Computed values

HfSi₄Ti₂Zr (space group Pm, #6), biaxial ε∥ = +3.6%, (001) plane by PW91 → theoretical bandgap 0.00 eV
GeSiTa₆ (space group Pm3̄, #200), biaxial ε∥ = -2%, (001) plane by LDA → density of states within about 0.2 eV of the Fermi energy 1.003 states/eV per atom
Cs2K3AgO2Te (space group P-4m2) by MACE-MPA-0 (machine-learned potential) → min. optical phonon freq. at Γ (imag. as negative) 34.58 1/cm
CoMnPdPt (space group Pmm2, #25) by MACE-MPA-0 (machine-learned potential) (remark: not the ground state) → bulk modulus 178 GPa